compound	space group	system	method	remark	result	experiment
K2W2O7	P21/c	(010) surface, 13.7 Å film	HSE12s	-	calculated lowest direct bandgap 4.596 eV	-
SrCuO₆I	P312	-	PBEsol	-	wavenumber of the lowest-lying optical phonon at the Brillouin zone centre (negative if imaginary) 120.9 1/cm	-
MgZrSb	-	slab model of the (100) surface, around 11 Å in thickness, indices relative to the ordered structure's axes, outermost Mg exchanged for In	HSEsol	-	calculated band gap 0.00 eV	-
AgIn₂Ga₉	P4/mmm	neutral point defect V(Ga) (site 2 of 4), 24-atom simulation cell, with respect to the elemental phases	LDA	doubtful: it includes the strain energy of another functional's geometry	E_form 0.34 eV	-
chalcopyrite cadmium silicon arsenide	I4̄2d	-	rSCAN	-	calculated widest band gap in the vicinity of the Fermi level 1.058 eV; calculated energy gap between occupied and unoccupied states 1.058 eV	band gap 1.55 eV (chalcopyrite)
Ni₂AuZn	-	slab model of the (100) surface, around 8 Å in thickness, indices relative to the ordered structure's axes, outermost Au exchanged for Pt	r2SCAN	doubtful: the cells may be in different spin or electronic states, so their differences needn't come from the stated change	electron work function 4.96 eV	-
(100)-oriented Si₄CGe₃ surface	I4̄2m	13.1 Å thick	HSE12s+SOC	-	CBM depth below vacuum 4.65 eV	-
Mg₆SiCTe₂	Fm3̄m	-	LDA	-	hole effective mass (harmonic mean over directions) 0.243 mₑ; Hill shear modulus 35.56 GPa; Hill-averaged Young's modulus 89.17 GPa; highest zone-center phonon frequency of the computed cell 580.5 1/cm; Poisson's ratio (Hill) 0.254; polycrystalline P-wave velocity 5.486 km/s	-
ordered Si₀.₅Sn₀.₅	I2₁3	-	PET-MAD-S 1.6 (machine-learned potential)	-	ΔE_f 0.38 eV per atom	-
NiB₄	R3̄m	point defect Ga(B) (7-fold site), substituted fraction x = 1/52	HSE06	-	substitutional energy 1.52 eV	-
MgB4	Pnma	Ge substituting for Mg, 1 in 8	N12-SX	-	calculated widest band gap in the vicinity of the Fermi level 0.305 eV; calculated energy gap between occupied and unoccupied states 0.305 eV	-
(100)-oriented HfCo₄As₂ surface	P4₂/mnm	7.0 Å thick	HISS	-	DOS within ~0.2 eV of E_F 0.209 states/eV per atom; electron spin polarization in an energy window around E_F 1.76 %; highest spin magnetic moment among all atomic sites 2.087 Bohr magnetons	-